DFT results

r2SCAN+rVV10 run on glassy lanthanum hafnium zirconium oxide (Hf/(La+Hf+Zr) = 0.17, Zr/(La+Hf+Zr) = 0.17) (remark: a learned potential made the glass) finished: mass density = 6.662 g/cc, Young modulus = 96.538 GPa, average coordination number of the cations = 6.595, mean nearest-neighbour bond distance = 2.365 angstrom, energy of formation = -3.725 eV per atom
r²SCAN run on glassy Ga2O3, iodine replacing oxygen, mean of the individual site values (remark: the same calculation in HSE06 failed its lab check; a learned potential made the glass) finished: (+1/−1) charge transition level above the VBM = 2.94 eV
r2SCAN+rVV10 run on glassy hafnium silicon yttrium oxide (Si/(Hf+Si+Y) = 0.29, Y/(Hf+Si+Y) = 0.12) (remark: a learned potential made the glass; this method failed its lab check; its conductivities tend to be low) finished: κAF at 600 K = 0.834 W m-1 K-1
r²SCAN run on glassy Te-Ga-Si-Sb (27 at.% Ga, 19 at.% Si and 8 at.% Sb, balance Te) (remark: a learned potential made the glass) finished: static relative permittivity = 16.519